r2SCAN predicts that BAs (F-43m) at a substitutional Ge doping level of 5.7×10²⁰ cm⁻³ (As-site dopant fraction x = 1.56%) (r2SCAN cell size and shape kept as before doping, periodically spaced neutral dopants, local point group -43m) (remark: not checked against measurements) has an interatomic distance from Ge averaged over its first nearest neighbors (1NN) of 2.075 Å, a displacement Δr of Ge relative to the host lattice site of 0.00 Å and an average nearest-neighbor distance of the replaced atom in the undoped crystal of 2.072 Å.